Compound, System, Functional, Remark, "Change in work function after coating, taken as the vacuum-level step with band bending neglected [eV]"
clean (001) surface of monoclinic WO3, "ordered monolayer of the thiol C10H5F17S (R-SH → RS* + H*, R = 1H,1H,2H,2H-perfluorodecyl, H* on a surface anion), packing density 1.84 molecules/nm², 1 per supercell", BEEF-vdW on rev-vdW-DF2 geometries, "this kind of calculation missed its lab check; such changes were mostly too negative; protons moved, so the layer isn't quite the equation's product", -0.49